Calculated properties

r²SCAN gives Ta24W7Ge [Fm-3m] a shear modulus of 67 GPa and a Young's modulus of 182 GPa.